compound  symmetry  system  theory  remark  result  experimental value
Sc2CSe  R-3m  -  DFT-r2SCAN  -  volumetric mass density 4.60 g cm⁻³; energy above the convex hull of competing phases 7 meV atom⁻¹; E_coh per atom 5.93 eV/atom; DOS at the Fermi level 0.05 per eV per atom  -
CsCu2VS4(010) slab  Ama2  -  r2SCAN+rVV10  -  semi-local DFT ionization potential (IP) 4.14 eV; electron affinity (semilocal DFT) 2.84 eV  -
Sr(NO3)2  Pa-3  -  DFT-r2SCAN  -  volumetric mass density 3.00 g cm⁻³; energy above the convex hull of competing phases -354 meV atom⁻¹; E_coh per atom 4.33 eV/atom  density = 2980 kg/m³, or 2.98 g/cm³
Mo15Se19  P63/m  -  DFT-r2SCAN  -  volumetric mass density 6.17 g cm⁻³; energy above the convex hull of competing phases 47 meV atom⁻¹; E_coh per atom 4.48 eV/atom; DOS at the Fermi level 0.50 per eV per atom  -
Ir8B8I  C2/m  -  DFT-r2SCAN  -  bulk modulus K 52 GPa  -
Sr3Sc4O9  R3  -  r2SCAN, an upper bound  -  polar well depth 0.1 meV atom⁻¹; energy barrier for polarization reversal 0.1 meV atom⁻¹  -
La5PdTe4  I4/m  -  DFT-r2SCAN  -  bulk modulus K 54 GPa  -
Ra2Ga2Se5  Pbca  -  r2SCAN+rVV10  -  magnetic moment 0.00 Bohr magnetons per atom  -
YCu5S4  R3m  -  DFT-r2SCAN  -  ΔE_f -0.74 eV/atom  -
CrTiO3  P-1  -  r2SCAN+U  -  largest local moment 2.46 Bohr magnetons; saturation magnetization 0.00 T; energy of the lowest non-ferromagnetic order relative to the ferromagnetic state -8 meV per magnetic atom  -
In2P3N7  C2/c  -  DFT-r2SCAN  -  volumetric mass density 5.21 g cm⁻³; energy above the convex hull of competing phases 108 meV atom⁻¹; E_coh per atom 4.37 eV/atom  -
ordered Sr0.5Ca0.5F2  P4/mmm  -  DFT-r2SCAN  -  V/N 14.8 Å³/atom  -
BaCa2H5F(10-10) slab  P-62m  -  DFT-r2SCAN  -  specific surface energy 0.45 J/m^2  -
Tl4SrTe3  I4/mcm  -  the study of doping limits (r2SCAN+rVV10, against HSE06's band edges)  -  n-type dopability limit below the conduction-band minimum (CBM) 0.32 eV  -
AlPoI  Pmn21  (010) surface  r2SCAN+rVV10  -  valence band maximum below the vacuum level 6.01 eV  -
CsMgScSe2S(100) slab  P2/m  -  band alignment in G0W0 (on r2SCAN's bands)  about 1.9 eV more on a face of like energy  E_vac − E_VBM (G0W0, lowest-energy surface) 4.11 eV; electron affinity from one-shot GW 1.40 eV  -